Computed values

According to r2SCAN meta-GGA, Pd5 Sr1 (P6/mmm) (r²SCAN geometry) has a ρ₀λ product along a (constant mean free path approximation) of 13.0 ×10⁻¹⁶ Ω m², a (ρ₀λ)_c, constant mean free path of 7.28 ×10⁻¹⁶ Ω m² and a ρλ product (constant mean free path, from the direction-averaged conductivity) of 10.3 ×10⁻¹⁶ Ω m².
At the harmonic transition-state theory on r²SCAN+rVV10//rev-vdW-DF2 level, the surface reaction CoCl2(ads) + SiCl3(ads) → CoCl(ads) + SiCl4(ads) on Co/Si-terminated CoSi(100) (remark: the same calculation in rev-vdW-DF2 missed its lab check on barriers; the energy of spin polarization is rev-vdW-DF2's; a lower minimum than the products' lies just after the saddle; the slab's lower magnetic state isn't used) shows a log10 kb (s⁻¹ per site, unit coverages) at 300 °C of 13.1.
According to optB88-vdW//rev-vdW-DF2, the reaction Ti(CH3)Cl3(g) + 4 Si2Cl6(g) + 2 H2(g) → TiSi2(s) + 6 SiCl4(g) + CH4(g) + 3 HCl(g) (remark: this method missed its lab check, putting depositions too far uphill) has an electronic energy change of the reaction, ΔE of 1.59 eV, a Gibbs reaction energy at 200 °C, all gases at 1 bar each of 0.08 eV, a Gibbs reaction energy at 300 °C, all gases at 1 bar each of -0.23 eV and a Gibbs reaction energy at 400 °C, all gases at 1 bar each of -0.52 eV.
At the r²SCAN+rVV10 level, wurtzite Al0.75Sc0.25N with compensating vacancies on 4.17% of the cation sites and compensating vacancies on 4.17% of the N sites (stress-free, one quasi-random Al34Sc12N46 cell, lowest unconstrained path found for polarization reversal in 48 formula units) (remark: not checked against measurements) shows a polarization switching barrier of 53.8 meV per formula unit.
At the ωB97X-D3(BJ) level, gaseous MoF5(NCO) (name: pentafluoro(isocyanato)molybdenum) shows a center–ligand internuclear distance R(Mo–F) of 1.829 Å, a Mo-N internuclear distance of 1.904 Å, a minimum F-Mo-F angle of 89 deg, a ∠(F–Mo–F)_max of 178 deg, a smallest F–Mo–N bond angle of 91 deg and a maximum bond angle θ(F-Mo-N) of 180 deg.
According to transition-state theory on r²SCAN+rVV10, the reaction [C4H10O3P]H* + Hf(NMe2)4 → [C4H10O3P]Hf(NMe2)3* + HNMe2 (Hf(NMe2)4 = tetrakis(dimethylamido)hafnium) at a full inhibitor layer of butylphosphonic acid (bound by BuPO3H2 + OH* → PC4H10O3* + H2O; 4.5 per nm²) on hydroxylated m-ZrO2(-111) surface (4.5 bridging OH/nm²) (1.33 nm² supercell, gas pressure 10 Pa) (remark: not checked against measurements; a product has no bond to the surface, and might desorb; an unconfirmed saddle; other bonds change too; the reference layer relaxed to a lower form; with estimated vibrations) has a log10(k_rev/s⁻¹) at 250 °C of 0.7.
According to r2SCAN meta-GGA, an O atom (bonded to 1 In, 1 Ga and 1 Zn; 3.80 Å from the defect) at interstitial H (charge -1; as a hydroxyl; nearest metals Zn at 2.2 Å, In at 2.6 Å, Ga at 2.6 Å, In at 2.7 Å and In at 2.8 Å) in amorphous InGaZnO4 cooled from the melt at 3 K/ps (remark: such values missed their lab check; a learned potential made the glass; metals trap two of the electrons, and in HSE06 such forms are almost never as stable as charge +1; includes a lasting rearrangement of the glass) has a C_Q(¹⁷O) of 4.15 MHz and an asymmetry ηQ of the quadrupole coupling tensor of 0.36.
According to HSE06-D3(BJ)//r²SCAN+rVV10, the reaction N-H* + MoCl5 → N-MoCl4* + HCl at a full inhibitor layer of trichloro(propyl)silane (bound by Si(nPr)Cl3 + H* → SiC3H7Cl2* + HCl; 2.6 per nm²) on NH2/NH-terminated amorphous Si3N4 (4.3 NH2/nm², 4.3 NH/nm²) (1.16 nm² surface unit cell) (remark: not checked against measurements; from a constrained structure, not a true saddle; its edge-sharing tetrahedra may be unusually reactive; its electronic state is in doubt; one patch of a glass that a learned potential made; the slab has a lower form) has an ETS − EIS, with the adsorbed state as initial state (IS) of 1.60 eV.
According to r2SCAN meta-GGA, polar orthorhombic (Pca21) ZrO2 with Y on 6.25% of the cation sites and Nb on 6.25% of the cation sites ((001) film at -2% biaxial strain, one quasi-random Zr28Y2Nb2O64 cell, uniform polarization reversal with the polar and spacer layers swapping roles) (remark: the same calculation in r2SCAN+rVV10 missed its lab check; real films switch at far lower fields) has an intrinsic Ec from the steepest slope of the path (forward) of 9.0 MV/cm and an Ec (intrinsic, max. path slope, backward) of 9.9 MV/cm.
At the HSE06 on r²SCAN geometries level, an H atom (of a hydroxyl; nearest O at 0.970 and 2.98 Å; its O has In at 2.20 Å (which has 6 O), In at 2.24 Å (6 O)) at interstitial H (charge -1; as a hydroxyl; nearest metals In at 2.6 Å, In at 2.6 Å, In at 3.2 Å, Ga at 3.3 Å and Zn at 3.7 Å) in amorphous mixed oxide of indium, gallium and zinc in the atomic proportions 3:1:1 (remark: such values missed their lab check, which had only other elements; a learned potential made the glass; metals trap two of the electrons, and in HSE06 such forms are almost never as stable as charge +1) shows an electric quadrupole coupling constant C_Q of the ²H nucleus of 0.297 MHz and an asymmetry ηQ of the quadrupole coupling tensor of 0.07.
According to RPBE + defect scattering theory, interstitial Cl in Ta (Im-3m) has a residual resistivity per atomic percent in the dilute limit of 7.48 μΩ cm per at.%.
At the PBEsol ΔSCF on r²SCAN+rVV10 geometries level, an N atom (in C8H18N2W; bonded to C and W; one of 2 alike) of the adsorbed product of the step O-H* + O-W(NtBu)2(NMe2)* → (O)2W(NtBu)2* + HNMe2 (earlier: W(NtBu)2(NMe2)2 binds at O-H and loses NMe2 as HNMe2) on non-crystalline SiO2 carrying 4.1 OH per nm² of surface (areal coverage of 0.69 per square nanometer) (remark: its lab check passed, but had no case like this; one small patch, and a learned potential made the glass; the surface is metastable, as it has a lower form; the product may have lower forms) shows a N 1s core-level binding energy (CLBE, from the surface's pre-adsorption vacuum level, aligned to one measured peak) of 403.05 eV.
At the transition-state theory on rev-vdW-DF2//r²SCAN+rVV10 level, the reaction HfCp(NMe2)3 → C11H22HfN3* + H* (by C-H scission; HfCp(NMe2)3 = (cyclopentadienyl)tris(dimethylamido)hafnium) at a full inhibitor layer of aniline (bound by aniline → C6H6N* + ½ H2; 1.9 per nm²), less one molecule per cell, on clean ruthenium (0001) surface (1.57 nm² supercell, gas pressure 10 Pa) (remark: not checked against measurements; with estimated vibrations) shows an Arrhenius activation energy referenced to the adsorbed state at 250 °C of 0.45 eV, a log k (base 10, k in s⁻¹) for the surface reaction from the adsorbed state at 250 °C of 8.8, a log10(k_rev/s⁻¹) at 250 °C of 3.1 and a log10 of the reaction probability per surface collision at 250 °C of 0.0.
According to r2SCAN meta-GGA, polar orthorhombic (Pca21) ZrO2 with Sc on 6.25% of the cation sites and Ta on 6.25% of the cation sites (stress-free, one quasi-random Zr28Sc2Ta2O64 cell, uniform polarization reversal through the tetragonal structure) (remark: the same calculation in r2SCAN+rVV10 missed its lab check; real films switch at far lower fields) has an intrinsic Ec from the steepest slope of the path (forward) of 9.6 MV/cm and an Ec (intrinsic, max. path slope, backward) of 11.2 MV/cm.
At the r²SCAN+rVV10 level, wz-AlN with a cation-site Sc concentration of 33.3% ((0001) film, in-plane biaxial strain -3%, a single quasi-random Al32Sc16N48 configuration) (remark: this method missed its lab check) shows a thickness-mode electromechanical coupling coefficient kt² of 7.1 %.
According to r2SCAN meta-GGA, an In atom (bonded to 5 O; 3.46 Å from the defect) at interstitial H (charge +1; as a hydroxyl; nearest metals Zn at 2.7 Å, In at 2.7 Å, In at 2.9 Å, Zn at 3.0 Å and In at 3.2 Å) in In-Zn-O in the amorphous phase (In:Zn at. ratio 2:1) (remark: not checked against measurements; a learned potential made the glass; without the cell's charged background, about 0.2 eV higher per unit of positive charge; with the core hole its sign may differ) has an initial-state In 1s core-level binding energy shift relative to the In average in the defect-free film of 0.12 eV and a defect-induced initial-state shift in the In 1s binding energy of the same atom of -0.04 eV.
At the HSE06 on r²SCAN+rVV10 geometries level, tetragonal PbTiO3 with a 180° domain wall parallel to (110) (remark: not checked against measurements) shows a domain wall formation energy (DWE) of 207.3 mJ/m².
According to transition-state theory with Eckart tunneling on CCSD(T)//ωB97X-D3(BJ), the gas-phase formation of SnH(CH3)3 and AlH2(CH3) from Sn(CH3)4 and AlH3 via ligand exchange (remark: not checked against measurements; its basis overbinds saddles with such heavy atoms, so the barrier is probably too low) has a decadic logarithm of the reaction rate constant in cm³ per molecule per second at 100 °C in the high-pressure limit of -17.5, a decadic logarithm of the reaction rate constant in cm³ per molecule per second at 200 °C in the high-pressure limit of -16.6, a decadic logarithm of the reaction rate constant in cm³ per molecule per second at 300 °C in the high-pressure limit of -16.0 and a decadic logarithm of the reaction rate constant in cm³ per molecule per second at 400 °C in the high-pressure limit of -15.5.
At the transition-state theory with Eckart tunneling on PW6B95-D3(BJ)//ωB97X-D3(BJ) level, the vapor-phase conversion of Ir(acac)(CO)2 into IrH(CH3O)(acac)(CO)2 by oxidative addition of CH3OH (acac: acetylacetonate) (remark: the same calculation in ωB97M-V missed its lab check on rates; may be far slower at low pressure) shows a decadic logarithm of the reaction rate constant in cm³ per molecule per second at 100 °C in the high-pressure limit of -38.9, a decadic logarithm of the reaction rate constant in cm³ per molecule per second at 200 °C in the high-pressure limit of -33.8, a decadic logarithm of the reaction rate constant in cm³ per molecule per second at 300 °C in the high-pressure limit of -30.3 and a decadic logarithm of the reaction rate constant in cm³ per molecule per second at 400 °C in the high-pressure limit of -27.9.
According to harmonic transition-state theory on optB88-vdW//rev-vdW-DF2, the reaction Al(C2H5)(acac)* → Al(acac)* + C2H5* on Al/Ir-terminated IrAl(110) (acac: acetylacetonate) (remark: the same calculation in rev-vdW-DF2 missed its lab check on barriers) has a lg(k_fwd/s⁻¹) at 200 °C of 5.5, a lg(k_fwd/s⁻¹) at 300 °C of 7.2, a lg(k_fwd/s⁻¹) at 400 °C of 8.4 and a log10 kb (s⁻¹ per site, unit coverages) at 300 °C of 6.2.
At the r²SCAN-D4//ωB97X-D3(BJ) level, the gas-phase dissociation BCl2(NEt2) → BCl2 + NEt2 (remark: not checked against measurements) shows a bond strength (BDE, 0 K) of 4.93 eV.
At the HSE06 ΔSCF on r²SCAN+rVV10 geometries level, a C atom (in C2H5S, which has no bond to the surface; bonded to 2 H, C and S) of the adsorbed product of the step OH* + EtSH → SEt* + H2O on hydroxylated MgO(111), with 13.1 bridging OH per nm² (coverage 1.09 per nm²) (remark: its lab check passed, but had no case like this; the product may have lower forms) shows a C 1s core-level binding energy (CLBE, from the surface's pre-adsorption vacuum level, aligned to one measured peak) of 288.24 eV.
At the r2SCAN meta-GGA level, SiGe (F-43m) with Bi on 1.56% of the Si sites (3.7×10²⁰ cm⁻³) (ordered alloy, periodic array of neutral dopants, at the undoped r2SCAN lattice, no spin-orbit coupling) (remark: not checked against measurements) shows a band velocity renormalization v/v_undoped at the Fermi surface (corrected for Brillouin-zone folding) of 0.95, a fraction of spectral weight remaining in the unfolded band at the Fermi surface (FS) of 76 %, a Bi band character at EF of 6.5 % and a host band weight on the substitution site before doping (at the Fermi surface) of 0.7 %.
According to ωB97M-V//ωB97X-D3(BJ), the gas-phase dissociative electron attachment e⁻ + BCl2(OSiH3) → BCl(OSiH3)⁻ (rearranged) + Cl (remark: not checked against measurements) has a 0 K thermochemical threshold energy of 2.59 eV.